First-principles data

With DFT (PBE), we obtain for a slab model of the (110) surface of TiAl (film thickness ~8 Å, {100}-oriented with respect to the parent cubic axes, Hg in place of the outermost Al) a mean nearest-neighbor separation of 2.825 angstrom, a thickness excluding van der Waals radii of 6.264 angstrom and a distance from a substituent to the closest unsubstituted atom of the slab of 2.855 angstrom.

Calculations on the (010) face of monoclinic CsRb (space group P2₁/m) (d_slab = 8.4 Å) with DFT (PBEsol) yield a mean nearest-neighbor separation of 4.899 angstrom, a slab thickness between the outermost nuclei of 4.414 angstrom and a smallest interatomic separation of 4.800 angstrom.

Calculations on the (110) face of rock-salt TiN (space group Fm-3m) (d_slab = 8.9 Å) with DFT (PBEsol) yield a mean nearest-neighbor separation of 2.037 angstrom, a slab thickness between the outermost nuclei of 7.400 angstrom and a smallest interatomic separation of 1.982 angstrom.

With DFT (PBE), we obtain for the (100) face of orthorhombic HfNb₃N₄ (space group Imm2) (d_slab = 4.5 Å) a mean nearest-neighbor separation of 2.045 angstrom, a slab thickness between the outermost nuclei of 2.950 angstrom and a smallest interatomic separation of 1.995 angstrom.